First-principles data

- Si2GeN4 [P21/m]: HSE06@PBE computed band gap 5.0 eV